At the HSE level, the (11-20) surface of K2Pb2AsSb (P3m1) (8.8 Å film) shows a calculated electronic band gap of 0.6 eV.

At the r²SCAN level, tetragonal Ag5CaMg (I-4m2) shows a unit-cell parameter a of 7.161 Å, a lattice constant c of 5.399 Å, a mass per unit volume of 7.243 g/cm³, an average distance from each atom to its closest neighbor of 2.809 Å and an average bond length from Ag to its 10 closest atoms of 2.939 Å.

At the GGA-PBEsol level, a neutral Sb vacancy in YZnSbO (P4/nmm) (32-atom cell, from the pure elements) shows a defect formation enthalpy ΔHf of 1.1 eV.

At the HSE level, cubic Br6MnTl2 (Fm-3m) shows a calculated electronic band gap of 0.8 eV.